DFT results

With r²SCAN-D4//ωB97X-D3(BJ), we obtain for the gas-phase dissociative ionization e⁻ + CrO2H2 → CrO2H⁺ (rearranged) + H + 2 e⁻ (remark: not checked against measurements; the double hybrid and the other functionals disagree) a thermochemical reaction threshold ΔE(0 K) of 10.07 eV.
With HISS, we obtain for oxygen vacancy (V_O) close to the interface between amorphous SiO2 and amorphous InGaZnO4 (4.1 Å deep in the a-SiO2 layer measured from interface 1, bonded to 2 Si) (remark: one site in one model; not converged with the cell's size; the same calculation in HSE06 missed its lab check) a U_eff = E(q+1) + E(q−1) − 2E(q) at q = +1 of -0.44 eV.
Calculations on the reaction Si-H + H2O → Si-OH + H2 of one molecule with one Si-H bond in Si-rich a-SiN:H with 13 at.% H (Si52N56H16 model) (search over bonds of this kind, lowest result) with r²SCAN+rVV10 (remark: this method missed its lab check on reaction energies; the glass is a bond-switching model) yield an energy change on reaction (starting from the free gas and the empty glass, by-product lost to the gas phase, negative if energetically favoured) of -1.37 eV.
Calculations on a 3-layer stack of BN in Ab Ca Ac stacking (stacking order: bottom → top, anions: uppercase) with LDA (remark: not checked against measurements) yield a mean electrostatic potential at the atomic positions in layer 2 referenced to that in layer 1 (bottom layer counted first) of -129.2 mV and a mean electrostatic potential at the atomic positions in layer 3 referenced to that in layer 2 (bottom layer counted first) of -19.8 mV.
With LDA, we obtain for In/Ta co-substituted Pca2₁ HfO2 (In on 3.12% of cation sites, Ta on 3.12% of cation sites) (zero stress, one Hf30InTaO64 SQS supercell, best unconstrained minimum-energy path found for switching 32 f.u.) (remark: not checked against measurements) an energy barrier for polarization reversal of 58.2 meV per formula unit.
With HSE06 on r²SCAN geometries, we obtain for an In atom (bonded to 5 O and 1 H; to 5 O without the defect; 2.07 Å from the defect) at an O vacancy holding one H (charge +1; as H on metal; the missing O was bonded to 3 In and 1 Ga; nearest metals Ga at 1.9 Å, In at 2.2 Å, In at 2.4 Å, In at 2.6 Å and Zn at 3.3 Å) in low-density amorphous InGaZnO4 (5.53 g/cm³) (remark: such values missed their lab check, which had only other elements; a learned potential made the glass; includes a lasting rearrangement of the glass; the sign means little, as η is near 1) a ¹¹⁵In nuclear quadrupole coupling constant (C_Q) of -262 MHz.
With r²SCAN ΔSCF on r²SCAN+rVV10 geometries, we obtain for a surface Mo atom (bonded to 10 Mo, and to Al of the adsorbate; 0.1 Å above the adsorbate-free surface's top heavy atom; one of 2 alike) beside intact adsorbed AlMe2Cl on bare Mo(110) (coverage 0.89 per nm²) (remark: its lab check passed, but had no case like this; at best metastable, as a reacted form is lower) a Mo 3d5/2 binding energy (referenced to the Fermi level, calibrated to one measured line) of 227.76 eV, a Mo 3d5/2 BE shift from the substrate signal of -0.14 eV, an initial-state contribution to the Mo 3d5/2 core-level shift relative to the substrate peak of -0.01 eV and a core-hole screening contribution to the Mo 3d5/2 BE shift relative to the substrate signal of -0.13 eV.
Calculations on CF2 on F-functionalized α-cristobalite SiO2(101) (4.9 F per nm²) (coverage 0.61 per nm², reacted: CF3 (with F from the surface, on Si)) with ωB97M-V//r²SCAN+rVV10 (remark: not checked against measurements; other products may be lower) yield a reactive adsorption energy from the gas (negative if exothermic) of -0.64 eV.
Calculations on the (211) surface of copper dialuminide (CuAl2) [I4/mcm] (outer planes as cut: Al/Al/Al/Cu at depths of 0.0/0.1/0.4/0.7 Å, axes: 6.0 × 6.0 × 4.9 Å) with r²SCAN+rVV10//rev-vdW-DF2 (remark: not checked against measurements; in this method the crystal is unstable against its neighbouring phases) yield a surface energy σ (at mid-range chemical potentials) of 1.52 J/m2.
With binary-encounter-Bethe (BEB) theory on Hartree-Fock orbitals with an ωB97M-V threshold, we obtain for gaseous In(OEt)3 (name: triethoxoindium) (remark: not checked against measurements) a 10 eV total electron ionisation (EI) cross-section of 0.112 Å², a 12 eV total electron ionisation (EI) cross-section of 0.798 Å², a 15 eV total electron ionisation (EI) cross-section of 2.55 Å², a 20 eV total electron ionisation (EI) cross-section of 7.31 Å², a 30 eV total electron ionisation (EI) cross-section of 14.9 Å² and a 50 eV total electron ionisation (EI) cross-section of 22.2 Å².
Calculations on one fluorine atom incorporated on the molybdenum sublattice of Mo3Si at 4.1 Å below the silicon-terminated (110) face with BEEF-vdW on rescaled rev-vdW-DF2 geometries (remark: the same calculation in rev-vdW-DF2 missed its lab check on pure metals) yield an E_sub (F from HF(g) − ½H2(g), Mo to Mo(s)) of 3.46 eV.
With ωB97M-V//ωB97X-D3(BJ), we obtain for e + HfOCl2 → O + HfCl2+ + 2e (dissociative ionization, gas phase) (remark: not checked against measurements) a thermochemical reaction threshold ΔE(0 K) of 14.74 eV.
With r²SCAN on HSE06 geometries, we obtain for Pt on Si's site next to interstitial F in diamond cubic Si [Fd-3m] (charge 0, spin 1/2, about Cs symmetry, nucleus: Si with 4 Si at 2.34 to 2.37 Å, 4.02 Å from the atom with the most spin, mean of 2 alike) (remark: sensitive to the k-mesh; the isotropic part lacks core polarization) a Fermi-contact hyperfine coupling a for silicon-29 of -17.6 MHz and an anisotropic part b of the silicon-29 hyperfine interaction (where A∥ = a + 2b) of -3.27 MHz.
Calculations on P on Ga's site in zinc-blende GaAs [F-43m] (charge +2, no free-carrier scattering, 1e20 defects/cm³) with HSE06 (partly with r²SCAN force constants) + T-matrix and Boltzmann transport (remark: the same calculation in r2SCAN missed its lab check on dopants that give free carriers; the defect's scattering is probably a little low) yield an average rate of phonon scattering by defects at 0.5 THz from bond-stiffness changes alone of 0.0039 ns⁻¹, an average rate of phonon scattering by defects at 1 THz from bond-stiffness changes alone of 0.069 ns⁻¹, an average rate of phonon scattering by defects at 1.5 THz from bond-stiffness changes alone of 0.62 ns⁻¹, an average rate of phonon scattering by defects at 2 THz from bond-stiffness changes alone of 10 ns⁻¹, an average rate of phonon scattering by defects at 3 THz from bond-stiffness changes alone of 34 ns⁻¹ and an average rate of phonon scattering by defects at 4 THz from bond-stiffness changes alone of 11 ns⁻¹.
With RPBE//rev-vdW-DF2, we obtain for the reaction IrO* → Ir* + O* on Ir(111) (remark: this method puts whole depositions too far uphill) a ΔE_rxn (species adsorbed separately) of 1.31 eV.
With PBEsol + Boltzmann transport with a constant mean free path, we obtain for PdTl2 [I4/mcm] (cell and coordinates from the r²SCAN meta-GGA) (remark: not checked against measurements) a Δρ⊥/ρ0 (orbital, averaged over three axes, Bλ = 100 T·nm) of 3.0 %, a Δρ⊥/ρ0 (orbital, averaged over three axes, Bλ = 1000 T·nm) of 86 %, a three-axis-averaged longitudinal orbital magnetoresistance at Bλ = 100 T·nm of 1.4 % and a three-axis-averaged longitudinal orbital magnetoresistance at Bλ = 1000 T·nm of 27 %.
Calculations on the reaction Ru(EtCp)(NC4H4) → Ru(NC4H4)* + EtCp* (Ru(EtCp)(NC4H4) = (ethylcyclopentadienyl)(pyrrolyl)ruthenium) on Cu (111), bare (0.88 nm² slab cell, gas phase at 10 Pa) with transition-state theory on r²SCAN+rVV10 (remark: this method missed its lab check on sticking probabilities; a lower, reacted state exists; crowded by its periodic images; the product can fall back, so it assumes a further step that takes 1 s; the saddle may be that of another motion; with estimated vibrations) yield a log10 of the net rate per site in s⁻¹ at 150 °C, ignoring competing reactions of -15.0, a log10 of the net rate per site in s⁻¹ at 250 °C, ignoring competing reactions of -9.7, a log10 of the net rate per site in s⁻¹ at 350 °C, ignoring competing reactions of -8.7 and a log10 of the net rate per site in s⁻¹ at 450 °C, ignoring competing reactions of -9.2.
Calculations on gaseous CF3CHF (name: 1,2,2,2-tetrafluoroethyl radical) with ωB97M-V//ωB97X-D3(BJ) yield a C 2p character of the orbital vacated on vertical ionization of 72 %, a F 2p character of the orbital vacated on vertical ionization of 22 %, a weight of the vertical-ionisation hole orbital outside the span of the occupied free-atom shells of 5 % and an RMS radius of the orbital vacated by vertical ionization of 1.2 Å.
With r²SCAN+rVV10, we obtain for the reaction BuSH → SBu* + H* (by S-H scission, opening one of the surface's Si-Ge bonds; BuSH = butanethiol) on hydrogen-passivated Si0.5Ge0.5(100)-(2×1) surface with a single H on every dimer atom (simulation cell cross-section 1.22 nm²) (remark: this method missed its lab check on barriers; a higher saddle may lie on the way; one random arrangement of the alloy; the saddle covers only part of the step) an activation energy from the adsorbed state of 1.16 eV and a ΔE‡ relative to the separated reactants of 0.76 eV.
Calculations on the gas-phase dissociation W(CO)4(NCMe) → W(CO)4 + MeCN (NCMe: acetonitrile) with ωB97M-V//ωB97X-D3(BJ) (remark: not checked against measurements) yield an energy required to break the bond at T = 0 K of 1.55 eV.
With rev-vdW-DF2, we obtain for CNH2* → CNH* + H* on Si-terminated HfSi(210) (b < c < a) a breaking N-H bond distance at the TS of 1.55 Å, a ν_imag of the transition state (magnitude, slab frozen) of 1194 cm^-1, a total net Bader charge of the adsorbed species in the TS geometry of -1.55 e and a change in forward activation energy on including zero-point energy of -0.24 eV.
With r²SCAN ΔSCF on r²SCAN+rVV10 geometries, we obtain for a surface Zr atom (bonded to H and 6 O; 0.8 Å below the adsorbate-free surface's top heavy atom) beside reacted SiH4 (split into SiH3 (on O) and H (on Zr)) on clean (-111) face of ZrO2 in the monoclinic phase (adsorption density 0.75 nm⁻²) (remark: its lab check passed, but had no case like this; its calibration, in a metal, may not carry over; other products may be lower; less sure for a transition metal in a compound) a Zr 3d5/2 binding energy (referenced to the vacuum level of the adsorbate-free surface, calibrated to one measured line) of 186.20 eV.
With transition-state theory on rev-vdW-DF2//r²SCAN+rVV10, we obtain for bis(ethylbenzene)molybdenum adsorbed on a full inhibitor layer of bis(dimethylamino)dimethylsilane (bound by SiMe2(NMe2)2 → SiC4H12N* + C2H6N*; 1.1 per nm²), less one molecule per cell, on bare (100) face of TiN (1.78 nm² slab cell, gas phase at 10 Pa) (remark: not checked against measurements; a structure isn't fully relaxed; with estimated vibrations) a log10 θeq of the intact molecule at 250 °C, neglecting reactions of -7.8.
Calculations on an O atom (neighbours In at 2.09 Å (which has 5 O), In at 2.12 Å (4 O), In at 2.23 Å (6 O), In at 2.47 Å (7 O); 2.52 Å from the defect) at an O vacancy (charge 0; the missing O was bonded to 3 In; nearest metals In at 1.8 Å, In at 1.9 Å, In at 2.5 Å, In at 3.2 Å and Zn at 3.5 Å) in amorphous oxide with a metal composition of In:Ga:Zn = 2:1:2 with r²SCAN ΔSCF (remark: not checked against measurements; a learned potential made the glass) yield an O 1s core-level binding energy shift relative to the O average in the defect-free film of 0.05 eV.